DFT results

| compound | space group | method | formation energy [eV/atom] |
|---|---|---|---|
| Cu1 Mg1 Sc1 | Cmcm | MACE-MPA-0 (machine-learned potential) | -0.17 |
| Ir1 Ni1 P2 Y1 | I-4m2 | OFR2 | -0.93 |